With r²SCAN, we obtain for ZnB3As3Se [R3m, #160] a net magnetization of 0.00 μ_B/atom.

With r2SCAN+rVV10, we obtain for Cs2ZrO3 [Cmcm, #63] a net magnetization of 0.00 μ_B/atom.

Calculations on half-Heusler LiCdSb with r²SCAN yield a net magnetization of 0.00 μ_B/atom.

With r2SCAN+rVV10, we obtain for K3Nd4InTe8 [R-3m, #166] (remark: 4f moments left out) a net magnetization of 0.00 μ_B/atom.

Calculations on Zn2HfSnN4 [P2_1, #4] with r²SCAN yield a net magnetization of 0.00 μ_B/atom.

Calculations on MnAl2O4 spinel [Fd-3m, #227] with r2SCAN+U yield a net magnetization of 0.00 μ_B/atom.

Calculations on MgZnAsI [P-3m1] with r²SCAN yield a net magnetization of 0.00 μ_B/atom.

With r²SCAN, we obtain for LiLuAl4C4 [P-3m1, #164] a net magnetization of 0.00 μ_B/atom.

Calculations on CsRbHfO3 [C2/c, #15] with r²SCAN yield a net magnetization of 0.00 μ_B/atom.

Calculations on Nb6GaAs [Pm-3] with r2SCAN+rVV10 yield a net magnetization of 0.00 μ_B/atom.

Calculations on PbSe2 [P-3m1] with r2SCAN+rVV10 yield a net magnetization of 0.00 μ_B/atom.

With r²SCAN, we obtain for K3Sn(B12Br12)Br3 [R3, #146] a net magnetization of 0.00 μ_B/atom.